DFT results

crystal; space group; system; theory; result
InGaSeTe; No. 160; two-dimensional crystal, layer number N = 1; PET-MAD-S 1.6+D3(BJ) (machine-learned potential); heat of formation -0.48 eV/atom
thorium brannerite (ThTi2O6); -; (010) surface plane, 3.8 Å thick film; r2SCAN meta-GGA; "mean NN distance 1.858 Å; slab thickness between the outermost nuclei 2.899 Å; minimum interatomic distance 1.787 Å"
B20 PtAl; No. 198; (110) surface plane, 10.4 Å thick film; DFT (PBE); DOS within ~0.2 eV of EF 0.366 states/eV per atom
HfSTe; No. 187; neutral Te-on-S antisite (TeS), 24-atom simulation cell; PBE+D3(BJ); "average outward displacement of the defect's nearest neighbors 0.130 Å; maximum host-atom displacement 0.157 Å"